Simulation summary

When the (100) surface of RuCoNiCu in I-4m2 (7.1 Å film) is calculated with SevenNet-0 (machine-learned potential), the surface energy is 1.78 J/m². We ran r2SCAN on a (101) slab of cupric oxide (CuO) in #131 (7.7 Å thin film) (remark: doubtful: it includes the strain energy of another functional's geometry) and found that its surface energy is 0.86 J/m². When a (100) slab of tungsten diphosphide (WP$_{2}$) in #12 (14.8 Å thin film) is calculated with PET-OMAD-S (machine-learned potential), the surface energy is 1.70 J/m². When the (110) surface of Y2Sc2InN5 in I4/mmm (4.8 Å film) is calculated with SevenNet-0 (machine-learned potential), the surface energy is 0.83 J/m². We ran PBE on a (110) slab of ScCoTe in #216 (4.3 Å thin film) and found that its surface energy is 1.09 J/m². When the (11-20) surface of HgCdSTe in P3m1 (4.4 Å film) is calculated with PBEsol, the surface energy is 0.17 J/m². We ran PW91 on a (001) slab of Mg$_{2}$ZnO$_{3}$ in #71 (13.6 Å thin film) and found that its surface energy is 2.22 J/m². When the (110) surface of rock-salt CaSe in Fm-3m (12.5 Å film) is calculated with PBEsol, the surface energy is 0.87 J/m². We ran PBE on a (11$\bar{2}$0) slab of VWCN in #160 (9.0 Å thin film) (remark: doubtful: it includes the strain energy of another functional's geometry) and found that its surface energy is 2.16 J/m². We ran MACE-MPA-0 (machine-learned potential) on a (001) slab of NiCu in #12 (8.4 Å thin film) and found that its surface energy is 1.79 J/m². We ran MACE-MPA-0 (machine-learned potential) on a (110) slab of xenotime-type scandium arsenate (9.7 Å thin film) and found that its surface energy is 0.73 J/m². When a (001) slab of iridium oxide (IrO$_{2}$) in #136 (6.3 Å thin film) is calculated with LDA, the surface energy is 3.17 J/m². We ran PBE on a (001) slab of gallium bismuthide (GaBi) in #129 (9.4 Å thin film) (remark: doubtful: it includes the strain energy of another functional's geometry) and found that its surface energy is 0.12 J/m². When a (010) slab of MgZn$_{3}$O$_{4}$ in #8 (6.5 Å thin film) is calculated with rigid-ion Morse (force field), the surface energy is 1.27 J/m². As measured, Al (Fm-3m) has a mean surface energy of 1.14 J/m² (at 23-32% of melting temperature, possibly oxidized surface, void annealing). When a (111) slab of α-aluminum (11.5 Å thin film) is calculated with r2SCAN, the surface energy is 0.94 J/m². When a (10$\bar{1}$0) slab of yttrium fluoride (YF$_{3}$) in #164 (13.6 Å thin film) is calculated with PBEsol, the surface energy is 0.36 J/m².